Computed values

r2SCAN+rVV10 predicts that one HF molecule in amorphous SiOₓ with x = 1.5 (modelled as Si44O66) (at one cell's lowest site, centred 2.42 Å from the nearest atom of the undisturbed glass, closest contact H to O 1.48 Å, at rest) (remark: the glass is a bond-switching model) has a harmonic wavenumber of the guest with the glass held still (highest mode) of 2890 cm-1, a harmonic wavenumber of the guest with the glass held still (2nd highest mode) of 980 cm-1, a harmonic wavenumber of the guest with the glass held still (3rd highest mode) of 810 cm-1, a harmonic wavenumber of the guest with the glass held still (4th highest mode) of 310 cm-1, a harmonic wavenumber of the guest with the glass held still (5th highest mode) of 170 cm-1 and a harmonic wavenumber of the guest with the glass held still (6th highest mode) of 120 cm-1.